| Formula | Space group | Case | Theory | Computed bandgap [eV] |
|---|---|---|---|---|
| InGaSeTe | R3m, rhombohedral | 2D form, 2 layers thick | HSE06 | 0.93 |